We ran r2SCAN+rVV10 on tetragonal ordered Mg0.5Hg0.5Se (space group I-42d, tetragonal) (temperature: 300) and found that its κ_L along the highest-κ direction at 300 K (r2SCAN, BTE) is 0.68 W/m-K, its direction-averaged phonon thermal conductivity of the isotopically pure crystal at 300 K from the Boltzmann transport equation with r2SCAN is 0.64 W/m-K, its proportion of heat-carrying phonon scattering due to four-phonon interactions in an r2SCAN BTE calculation at 300 K is 40.0 %, its thermal-conductivity-weighted median phonon mean free path at 300 K from r2SCAN BTE calculations is 7.3 nm, its r2SCAN phonon thermal conductivity in the a direction at 300 K from Boltzmann transport theory is 0.60 W/m-K and its b-axis κ_l at T = 300 K obtained by solving the BTE with the r²SCAN functional is 0.60 W/m-K.
When hexagonal LaHI2 (space group P6_3/mmc, hexagonal) is calculated with r2SCAN+rVV10, the κ_L along the highest-κ direction at 300 K (r2SCAN, BTE) is 7.44 W/m-K.
When Ba3InAs3 (space group Pnma) is calculated with r2SCAN+rVV10, the κ_L along the highest-κ direction at 300 K (r2SCAN, BTE) is 2.06 W/m-K and the Δκ_L/κ_L from natural to isotopically pure composition (r2SCAN+vdW, 300 K) is 0.22 %.
When monoclinic CdAl4O7 (space group C2/c, monoclinic) is calculated with r2SCAN meta-GGA, the κ_L along the highest-κ direction at 300 K (r2SCAN, BTE) is 10.37 W/m-K.
When tetragonal ZnIn2SnP4 (space group I-4, tetragonal) (temperature: 300) is calculated with r2SCAN+rVV10, the κ_L along the highest-κ direction at 300 K (r2SCAN, BTE) is 41.77 W/m-K, the direction-averaged phonon thermal conductivity of the isotopically pure crystal at 300 K from the Boltzmann transport equation with r2SCAN is 43.21 W/m-K, the proportion of heat-carrying phonon scattering due to four-phonon interactions in an r2SCAN BTE calculation at 300 K is 20.9 %, the thermal-conductivity-weighted median phonon mean free path at 300 K from r2SCAN BTE calculations is 535.6 nm, the r2SCAN phonon thermal conductivity in the a direction at 300 K from Boltzmann transport theory is 41.77 W/m-K and the b-axis κ_l at T = 300 K obtained by solving the BTE with the r²SCAN functional is 41.77 W/m-K.
When Sr2Ca2Sb2O (space group I4/mmm) is calculated with r2SCAN meta-GGA, the κ_L along the highest-κ direction at 300 K (r2SCAN, BTE) is 4.85 W/m-K.
When trigonal CdSe (space group P3_221, trigonal) is calculated with r2SCAN+rVV10, the κ_L along the highest-κ direction at 300 K (r2SCAN, BTE) is 0.79 W/m-K.
When rhombohedral Ba2AsCl (space group R-3m, rhombohedral) is calculated with r2SCAN+rVV10, the κ_L along the highest-κ direction at 300 K (r2SCAN, BTE) is 2.56 W/m-K and the Δκ_L/κ_L from natural to isotopically pure composition (r2SCAN+vdW, 300 K) is 0.4 %.